When ZnLiNaTe2 (P3m1, trigonal) is calculated with r2SCAN+rVV10, the calculated band-gap energy is 1.42 eV.